Calculated properties

[HSEsol] (10-11) HfCu2 surface (P6/mmm, No. 191), 6.7 Å film: work function = 3.95 eV